Calculated properties

gaseous PdMe2(PMe3)⁺ (doublet, rearranged, cation of: dimethyl(trimethylphosphine)palladium) was studied in ωB97X-D3(BJ), where its Hirshfeld charge on Pd equals 0.52 e and its Hirshfeld spin on Pd equals 0.81.